Calculations on a Cl atom (bonded to Hf, and to Si of the surface; one of 2 alike) of intact adsorbed HfCl4 on pristine p(2×2)-reconstructed Si(100) with buckled dimers (at a coverage of 0.85/nm²) with r²SCAN+rVV10 (remark: at best metastable, as a reacted form is lower) yield a bond length Cl-Hf of 2.54 Å, a bond length Cl-Si (to the surface) of 2.28 Å and a height above the adsorbate-free surface's top heavy atom of 1.6 Å.

With r²SCAN+rVV10, we obtain for a Cl atom (bonded to Hf, and to In of the surface; one of 2 alike) of intact adsorbed HfCl4 on clean InP(110) surface (at a coverage of 0.68/nm²) a bond length Cl-Hf of 2.50 Å, a bond length Cl-In (to the surface) of 2.69 Å and a height above the adsorbate-free surface's top heavy atom of 1.5 Å.

Calculations on a Cl atom (bonded to Hf; accepting an H bond from O; one of 4 alike) of intact adsorbed HfCl4 on TiN(111) with a mixed O/OH termination (O:OH = 2:1) filling all sites of the next N layer (at a coverage of 1.08/nm²) with r²SCAN+rVV10 (remark: an idealized termination) yield a bond length Cl-Hf of 2.43 Å, a hydrogen-bond length from H to its acceptor (accepted from O) of 2.09 Å and a height above the adsorbate-free surface's top heavy atom of 2.6 Å.

With r²SCAN+rVV10, we obtain for a Cl atom (in Cl2HHfS; bonded to Hf; one of 2 alike) of the adsorbed product of the step O-HfCl3* + H2S → O-HfCl2(SH)* + HCl (earlier: HfCl4 binds at O-H and loses Cl as HCl) on α-cristobalite SiO2(101) with 4.9 single silanols per nm² (coverage 0.61 per nm²) (remark: the product may have lower forms) a bond length Cl-Hf of 2.32 Å and a height above the adsorbate-free surface's top heavy atom of 2.8 Å.

Calculations on a Cl atom (in Cl3Hf; bonded to Hf, and to Ga of the surface; one of 2 alike) of the adsorbed product of the step HfCl4 → HfCl3* + Cl* on bare (010) β-Ga2O3 (at a coverage of 0.73/nm²) with r²SCAN+rVV10 (remark: the surface is metastable, as it has a lower form; the product may have lower forms) yield a bond length Cl-Hf of 2.52 Å, a bond length Cl-Ga (to the surface) of 2.36 Å and a height above the adsorbate-free surface's top heavy atom of 2.0 Å.

Calculations on a Cl atom (bonded to Hf, and to 2 Mo of the surface) of intact adsorbed HfCl4 on half-monolayer (2×1) phase of O in triply coordinated sites on Mo(110) (at a coverage of 0.89/nm²) with r²SCAN+rVV10 (remark: at best metastable, as a reacted form is lower) yield a bond length Cl-Hf of 2.57 Å, a shortest bond length Cl-Mo (to the surface) of 2.60 Å, a longest bond length Cl-Mo (to the surface) of 2.89 Å and a height above the adsorbate-free surface's top heavy atom of 1.3 Å.

With r²SCAN+rVV10, we obtain for a Cl atom (in Cl3Hf; bonded to Hf; one of 3 alike) of the adsorbed product of the step O-H* + HfCl4 → O-HfCl3* + HCl on Ge(100)-(2×1), with one OH and one H on each dimer, and every OH on the same side of the row (coverage 0.78 per nm²) (remark: the product may have lower forms) a bond length Cl-Hf of 2.42 Å and a height above the adsorbate-free surface's top heavy atom of -0.2 Å.

With r²SCAN+rVV10, we obtain for a Cl atom (in Cl3Hf; bonded to Hf; accepting an H bond from O; one of 3 alike) of reacted HfCl4 (split into Cl3Hf (on O) and Cl (with no bond to the surface)) on AlN(0001), with OH on three in four of the top Al atoms and H2O on the rest (coverage 1.00 per nm²) (remark: the slab has an unscreened polarization field; the surface is metastable, as it has a lower form; other products may be lower) a bond length Cl-Hf of 2.40 Å, a hydrogen-bond length from H to its acceptor (accepted from O) of 2.16 Å and a height above the adsorbate-free surface's top heavy atom of 2.6 Å.